hcp-Ru(0001)/CsCl-type-OsAl(110) interface, listed from the bottom up, matched at 10:5 surface cells, strained by up to 2.4%, close-packed rows parallel
functional: r2SCAN
remark: an idealized interface
net Bader charge per area of the lower Ru: -2.7 e/nm²
net Bader charge per area of the upper OsAl: 2.7 e/nm²